Mn-Au-Al compound MnAu$_3$Al$_2$ (#12), Re atom occupying a Mn lattice site (Re$_\text{Mn}$), 1 in 6 by PBEsol+DMFT (remark: not the ground state) → highest long-lived on-site d-electron moment in the paramagnetic (PM) phase 3.760 μB, largest instantaneous d-electron local moment 3.865 μB
Nb-Sn compound Nb$_{10}$Sn$_7$ (#162) by rev-vdW-DF2 → electronic density of states near the Fermi level (within about 0.4 eV) 0.672 states/eV per atom
BaMgSi (barium magnesium silicide) (#62) by r2SCAN → calculated direct gap E$_g$,dir 0.284 eV
Sr$_3$Ta$_2$TiO$_9$ (strontium tantalum titanium oxide) (#164), neutral vacant Ta site (Va$_\text{Ta}$), 30-atom cell by PBEsol → electronic density of states near the Fermi level (within about 0.4 eV) 0.436 states/eV per atom
Ti-Ir-Co compound Ti$_4$IrCo (#123), (101) face, 11.5 Å film by r2SCAN → calculated electronic band gap 0.00 eV
BiMg$_2$AsO$_6$ (#63), P atom occupying an O lattice site (P$_\text{O}$) (3-fold site), 8.33% P by r2SCAN → lattice parameter along the a axis 8.186 Å, unit cell dimension b 12.76 Å, c 5.483 Å, mean shortest interatomic distance from the doping site 2.167 Å, atomic volume change ΔΩ/Ω$_0$ 8.820 %
Y-Rh-Ga compound Y$_6$Rh$_5$Ga (#12), neutral vacant Y site (Va$_\text{Y}$) (next to 2 Ga, 6 Rh and 6 Y), 24-atom cell by HISS → electronic density of states near the Fermi level (within about 0.4 eV) 0.468 states/eV per atom
La-Y-Bi compound LaYBi$_2$ (#166) by r2SCAN → enthalpy of formation -1.22 eV atom⁻¹
Mg-Fe-Rh-Al compound MgFeRh$_4$Al$_2$ (#123), neutral vacant Fe site (Va$_\text{Fe}$), 32-atom cell by PBEsol+DMFT → highest long-lived on-site d-electron moment in the paramagnetic (PM) phase 2.947 μB, largest instantaneous d-electron local moment 3.094 μB
U-Fe-Ni-Al compound U$_3$Fe$_2$NiAl$_3$ (#189), Zn atom occupying an Al lattice site (Zn$_\text{Al}$), 1 in 9 by PBEsol (remark: doubtful) → substitutional energy 0.43 eV
WMoC (tungsten molybdenum carbide) (#29), (100) face, 6.0 Å film by PBEsol → electronic density of states near the Fermi level (within about 0.2 eV) 0.689 states/eV per atom
AlGa$_2$BAs$_4$ (#160), neutral vacant Al site (Va$_\text{Al}$), 72-atom cell by PBEsol+D3(BJ) → calculated ε(lowest unoccupied) − ε(highest occupied) 0.000 eV
Pt-Ag compound PtAg$_3$ (#139) by MACE-MPA-0 (machine-learned potential) (remark: without LO-TO splitting) → top zone-centre optical mode 161 cm-1
Ta$_2$Co$_6$B (tantalum cobalt boride) (#225), C atom occupying a B lattice site (C$_\text{B}$), 1 in 4 by r2SCAN → electronic density of states near the Fermi level (within about 0.4 eV) 0.480 states/eV per atom, total spin moment m$_s$ of the cell 3.028 μB, highest spin magnetic moment among all atomic sites 0.323 μB
Co-Al compound Co$_2$Al$_3$ (#139), (101) face, 8.6 Å film by r2SCAN → calculated electronic band gap 0.00 eV
NbB$_2$ (niobium boride) (#164), Pb atom occupying a Nb lattice site (Pb$_\text{Nb}$), 1 in 18 by r2SCAN+SOC → electronic density of states near the Fermi level (within about 0.4 eV) 0.333 states/eV per atom